Calculated properties

formula & system & method & remark & result \\
\hline
amorphous HfO2 with 6.7 OH per nm² & Cl atom (bonded to Ta, and to Hf of the surface) of intact adsorbed TaCl5, coverage 0.84 per nm² & r2SCAN+rVV10 & one small patch, and a learned potential made the glass; a bond of the surface opens & d(Cl–Ta) 2.59 Å; Cl–Hf bond length to the surface 2.66 Å; perpendicular height above the outermost heavy atom of the adsorbate-free substrate 1.0 Å \\
clean NiSi(010) (Pnma setting, b the shortest axis) & Cl atom (in Cl3Ta; bonded to Ta) of reacted TaCl5 (split into Cl3Ta (on Ni and Si) and 2 × Cl (on Si)), surface coverage 0.89 nm⁻² & r2SCAN+rVV10 & the thin slab distorts; the surface is metastable, as it has a lower form; other products may be lower & d(Cl–Ta) 2.28 Å; perpendicular height above the outermost heavy atom of the adsorbate-free substrate 3.5 Å \\
bare, unpassivated (110) RuAl & Cl atom (bonded to Ta) of intact adsorbed TaCl5, surface coverage 1.00 nm⁻² & r2SCAN+rVV10 & at best metastable, as a reacted form is lower & d(Cl–Ta) 2.37 Å; perpendicular height above the outermost heavy atom of the adsorbate-free substrate 4.7 Å \\